Simulation summary

formula	space group	system	functional	result
PbAgF6	P-1	same cell size and shape as AgSnF6	HSE06	theoretical VBM–CBM gap 0.00 eV
Sc4CaSrO8	F-43m	+2.25% isotropic strain within the (110) plane	r²SCAN	V/N 14.1 A^3/atom